First-principles data

When beta-MoSi2 is calculated with LDA (remark: doubtful: the gap is so narrow that the bands may be crossed or inverted), the calculated band gap is 0.0 eV. When cubic ordered Sr0.5Ca0.5TiO3 [Fm-3m, no. 225] is calculated with GW (G0W0@PBE), the calculated band gap is 3.4 eV. When the (010) surface plane of monoclinic AuCu4Al5 [Cm, no. 8] (6.2 Å thin film) is calculated with BLYP, the calculated band gap is 0.0 eV. We ran HSE06@PBE on the (100) surface plane of orthorhombic ordered ZnSe0.6Te0.4 [Imm2, no. 44] (6.2 Å thin film) and found that its calculated band gap is 2.6 eV. We ran PBE on the (110) surface plane of C11b Hf2Cu (6.6 Å thin film) and found that its calculated band gap is 0.0 eV. We ran PBE on the (100) surface of Ni2Cu5 [C2/m] (11.9 Å film) and found that its calculated band gap is 0.0 eV. We ran PBE on the (110) surface plane of zinc-blende Si0.5Ge0.5 [F-43m, no. 216] (H-terminated 4.0 Å slab) and found that its calculated band gap is 2.2 eV. In the lab, Si0.5Ge0.5 (alloy, amorphous) shows an optical gap of 1.45 eV (film, hydrogenated a-Si,Ge:H, about 50 at.% Ge, glow discharge, Tauc plot). We ran PBE0@PBE on rhombohedral Sr2Pt3O8 [R-3m, no. 166] and found that its calculated band gap is 3.0 eV. When the (10-10) surface plane of L11 PtAg (6.5 Å thin film) is calculated with PBEsol, the calculated band gap is 0.0 eV. We ran PBE+D3(BJ) on the (010) surface plane of monoclinic ordered Sb2Se0.5Te2.5 [Cm, no. 8] (6.3 Å thin film) and found that its calculated band gap is 0.0 eV. We ran HSE06 on BaSrCu4B4O12 [I422] (remark: not the ground state) and found that its calculated band gap is 3.2 eV. When a (001)-oriented film of NaAsF6 (slab thickness of about 8 Å, indexed in the ordered cell, F atoms nearest the surface replaced with H) is calculated with LDA, the calculated band gap is 5.5 eV.